[HSE06] B on Si's site near the interface of SiO2 on the polar faces of 4H-SiC, 1.5 Å into the amorphous SiO2 from interface 2, the C face, (000-1), of 4H-SiC against SiO2, at a site bonded to 1 C + 3 O (remark: one site in one model; shallow levels aren't counted): stable charge state at the VBM of 4H-SiC = 1 e, stable charge state for EF at the 4H-SiC conduction band minimum = -1 e